- RbZnP (space group P63/mmc), gap: HSE06, wavelength: 589, thickness: 500: r²SCAN theoretical Kane energy EP of the lowest direct interband transition 5.00 eV
- CdSnSeBr2 (space group Cmcm, No. 63), gap: G0W0, wavelength: 589, thickness: 500: r2SCAN+rVV10 theoretical Kane energy EP of the lowest direct interband transition 0.10 eV
- Cs2KMoF6 (space group Fm-3m, No. 225), gap: HSE06, wavelength: 589, thickness: 500: r²SCAN theoretical Kane energy EP of the lowest direct interband transition 0.00 eV
- dicalcium silicide (space group Fm-3m, No. 225), gap: HSE06, wavelength: 589, thickness: 500: r²SCAN theoretical Kane energy EP of the lowest direct interband transition 1.00 eV
- CsPH2 (space group P21/m, No. 11), gap: G0W0, wavelength: 589, thickness: 500: r²SCAN theoretical Kane energy EP of the lowest direct interband transition 0.26 eV
- Na2Li3B5O10 (space group P21/c, No. 14), gap: HSE06, wavelength: 589, thickness: 500: r²SCAN theoretical Kane energy EP of the lowest direct interband transition 0.00 eV
- PbSnO2 (space group Pmma, No. 51), gap: HSE06, wavelength: 808, thickness: 500: r2SCAN+rVV10 theoretical Kane energy EP of the lowest direct interband transition 0.56 eV
- Pd3SeS3Cl2 (space group Cm, No. 8), gap: HSE06, wavelength: 2000, thickness: 500: r2SCAN+rVV10 theoretical Kane energy EP of the lowest direct interband transition 0.00 eV
- Tl2Cu2SnS4 (space group Ibam, No. 72), gap: HSE06, wavelength: 589, thickness: 500: r²SCAN theoretical Kane energy EP of the lowest direct interband transition 0.00 eV
- cesium lithium sulfate (space group P63, No. 173), gap: HSE06, wavelength: 589, thickness: 500: r²SCAN theoretical Kane energy EP of the lowest direct interband transition 0.01 eV
- CsBi2CuS4 (space group Cmc21, No. 36), gap: HSE06, wavelength: 589, thickness: 500: r2SCAN+rVV10 theoretical Kane energy EP of the lowest direct interband transition 0.27 eV
- Ag2In2GeS6 (space group Cc, No. 9), gap: G0W0, wavelength: 589, thickness: 500: r2SCAN+rVV10 theoretical Kane energy EP of the lowest direct interband transition 0.10 eV
- LiH6AsO6 (space group P3), gap: HSE06, wavelength: 589, thickness: 500: r2SCAN+rVV10 theoretical Kane energy EP of the lowest direct interband transition 3.37 eV
- Rb2AgInCl6 double perovskite (space group Fm-3m), gap: HSE06, wavelength: 589, thickness: 500: r2SCAN+rVV10 theoretical Kane energy EP of the lowest direct interband transition 0.00 eV
- magnesium tetraphosphide (space group P21/c, No. 14), gap: HSE06, wavelength: 589, thickness: 500: r²SCAN theoretical Kane energy EP of the lowest direct interband transition 0.00 eV
- NaMoS2 (space group P-1, No. 2), gap: HSE06, wavelength: 589, thickness: 500: r²SCAN theoretical Kane energy EP of the lowest direct interband transition 0.23 eV
- TlAgS (space group Pnma, No. 62), gap: HSE06, wavelength: 589, thickness: 500: r²SCAN theoretical Kane energy EP of the lowest direct interband transition 0.21 eV
- zinc-blende cadmium telluride (space group F-43m, No. 216), gap: HSE06, wavelength: 589, thickness: 500: r2SCAN+rVV10 theoretical Kane energy EP of the lowest direct interband transition 12.16 eV
- platinum(IV) bromide (space group I41/a, No. 88), gap: HSE06, wavelength: 589, thickness: 500: r2SCAN+rVV10 theoretical Kane energy EP of the lowest direct interband transition 0.17 eV
- Cs3MgBr5 (space group I4/mcm, No. 140), gap: HSE06, wavelength: 589, thickness: 500: r2SCAN+rVV10 theoretical Kane energy EP of the lowest direct interband transition 1.43 eV
- TlInCl2 (space group Pnma, No. 62), gap: HSE06, wavelength: 450, thickness: 500: r2SCAN+rVV10 theoretical Kane energy EP of the lowest direct interband transition 0.08 eV
- Rb2PtI2Br4 (space group I4/mmm), gap: HSE06, wavelength: 589, thickness: 500: r2SCAN+rVV10 theoretical Kane energy EP of the lowest direct interband transition 0.00 eV
- B1 barium oxide, gap: G0W0, wavelength: 589, thickness: 500: r²SCAN theoretical Kane energy EP of the lowest direct interband transition 0.00 eV
- hafnium oxide (space group Pca21, No. 29), gap: HSE06, wavelength: 589, thickness: 500: r²SCAN theoretical Kane energy EP of the lowest direct interband transition 0.01 eV